- Co3 Ni4 Ru1 Si4 (No. 8): HSE06 (remark: doubtful: it includes the strain energy of another functional's geometry) energy per atom referenced to the Pm atomic arrangement -3.812 meV per atom
- In4 N3 P1 (No. 9): PET-MAD-S 1.6 (machine-learned potential) energy per atom referenced to the Pm atomic arrangement 2.220 meV per atom
- Zn2SSe (Cmc21): r2SCAN energy per atom referenced to the Pm atomic arrangement 2.252 meV per atom
- Pb3GeSe4 (Pm), P1 order: LDA (remark: doubtful: it includes the strain energy of another functional's geometry) energy per atom referenced to the Pm atomic arrangement 0.037 meV per atom
- Ba2Zn2Se3S (P1): PBEsol energy per atom referenced to the Pm atomic arrangement 1.416 meV per atom, reciprocal of the direction-averaged inverse hole effective mass 0.727 m0
- Ag3 Nb1 Pd1 Pt1 (No. 6), Amm2 ordering: HSE06 (remark: doubtful: it includes the strain energy of another functional's geometry) energy per atom referenced to the Pm atomic arrangement -6.790 meV per atom
- ordered Ba0.5Sr0.25Ca0.25Se0.75S0.25 (No. 12), C2/m atomic arrangement with 42% mixed pairs: HSE06 energy per atom referenced to the Pm atomic arrangement -0.039 meV per atom
- B4 Mo3 V1 (No. 2): r2SCAN+SOC (remark: doubtful: it includes the strain energy of another functional's geometry) energy per atom referenced to the Pm atomic arrangement 5.816 meV per atom
- PbCd3S4 (Cc): PBE0 (remark: doubtful: it includes the strain energy of another functional's geometry) energy per atom referenced to the Pm atomic arrangement -4.762 meV per atom
- Pt2S3Te (P-1): LDA (remark: doubtful: it includes the strain energy of another functional's geometry) energy per atom referenced to the Pm atomic arrangement 8.705 meV per atom
- Au2 In1 Sb1 (No. 11), P21/m atomic arrangement with 60% mixed pairs: r2SCAN (remark: doubtful) energy per atom referenced to the Pm atomic arrangement 5.064 meV per atom
- ordered Mg0.5Zn0.25Hg0.25Te (No. 25): PBEsol energy per atom referenced to the Pm atomic arrangement 3.508 meV per atom
- ordered MoS0.5Se1.5 (No. 1): HSE06 (remark: doubtful: it includes the strain energy of another functional's geometry) energy per atom referenced to the Pm atomic arrangement 17.78 meV per atom
- ordered Al0.25In0.75S (No. 12), Cm atomic arrangement with 0% mixed pairs: r2SCAN (remark: doubtful: it includes the strain energy of another functional's geometry) energy per atom referenced to the Pm atomic arrangement 9.250 meV per atom
- ordered Mg0.5Zn0.5O (No. 33): r2SCAN+rVV10 (remark: doubtful: it includes the strain energy of another functional's geometry) energy per atom referenced to the Pm atomic arrangement -0.645 meV per atom
- Al2 Ga1 In3 Sb6 (No. 8), Cm atomic arrangement with 67% mixed pairs: HSE06 energy per atom referenced to the Pm atomic arrangement 0.263 meV per atom